DFT (r2SCAN) gives a (100)-oriented SrMgO2 surface (space group Pnma, #62) a specific surface energy of 1.17 J m-2. r2SCAN+rVV10 predicts that the (101) surface of Na16Hg3Te8 (space group I4/mmm) has a specific surface energy of 0.28 J m-2. DFT (r2SCAN) gives a (211)-oriented AgCd8 surface (space group I4/mmm, #139) a specific surface energy of 0.52 J m-2. DFT (r2SCAN) gives a (100)-oriented B20 CoSi surface (no spin) a specific surface energy of 2.11 J m-2. DFT (r2SCAN) gives the (001) surface of Ga20Sn5O39Te (space group Cm) a specific surface energy of 1.16 J m-2. DFT (r2SCAN) predicts that a (111)-oriented CoNi7 surface (space group Fm-3m, #225) has a specific surface energy of 2.15 J m-2. DFT (r2SCAN) gives a (411)-oriented Co3Si7 surface (space group Im-3m, #229) (no spin) a specific surface energy of 1.58 J m-2. DFT (r2SCAN) predicts that a (100)-oriented Ni2CuAl surface (space group I4/mmm, #139) (no spin) has a specific surface energy of 2.25 J m-2. DFT (r2SCAN) gives the (110) surface of AgAuTeS3 (space group P21/m) a specific surface energy of 0.30 J m-2. DFT (r2SCAN) predicts that a (10-12)-oriented Ni4Ta2O9 surface (space group P-3c1, #165) has a specific surface energy of 1.20 J m-2. DFT (r2SCAN) gives a (10-11)-oriented ordered Cd0.25Zn0.75Se0.25S0.75 surface (space group R3m, #160) a specific surface energy of 0.64 J m-2. r2SCAN+rVV10 gives a (111)-oriented NiPtAl2 surface (space group Fm-3m, #225) (no spin) a specific surface energy of 1.82 J m-2.